Computed values

- hydrogen interstitial (H_i) in amorphous Ga-Zn oxide with Ga:Zn = 2:1, mean over sites: DD-PBE0 (remark: a learned potential made the glass; not checked against measurements; some of its traps are shallow in r2SCAN, and may ionise in a larger cell) energy difference at charge -1 (hydroxyl next to two trapped electrons minus hydride) -0.11 eV
- the reaction Ru(cyclo[C(CHCH3)CHCHCHCH])* → Ru* + cyclo[C(CHCH3)CHCHCHCH]* on Ru/Si-terminated CsCl-type RuSi(110): rev-vdW-DF2 breaking Ru-C bond distance at the TS 2.86 Å, magnitude of the TS imaginary frequency with the slab atoms held fixed 40 cm^-1, q_ads(TS), net Bader charge -0.93 e, zero-point energy correction to the forward activation energy -0.08 eV